Calculated properties

non-crystalline In–Ga–Zn oxide with [In]:[Ga]:[Zn] = 1:4:1, O atom (bonded to 1 In and 2 Ga; 2.99 Å from the defect) at an O vacancy (charge 0; the missing O was bonded to 1 Ga and 2 Zn; nearest metals Zn at 1.5 Å, Ga at 1.7 Å, Zn at 1.9 Å, Ga at 3.2 Å and In at 3.6 Å)
functional: r²SCAN
remark: such values missed their lab check; a learned potential made the glass; includes a lasting rearrangement of the glass; the sign means little, as η is near 1
oxygen-17 quadrupolar coupling C_Q: -4.99 MHz
electric field gradient asymmetry parameter: 0.95

amorphous oxide of In and Ga in the atomic ratio 1:2, O atom (bonded to 3 In and 1 Ga; 3.90 Å from the defect) at an O vacancy holding two H (charge +2; as one H on metal and a hydroxyl; the missing O was bonded to 3 Ga; nearest metals Ga at 2.0 Å, Ga at 2.1 Å, Ga at 2.3 Å, Ga at 2.8 Å and Ga at 3.1 Å)
functional: r²SCAN
remark: such values missed their lab check; a learned potential made the glass
oxygen-17 quadrupolar coupling C_Q: 1.43 MHz
electric field gradient asymmetry parameter: 0.67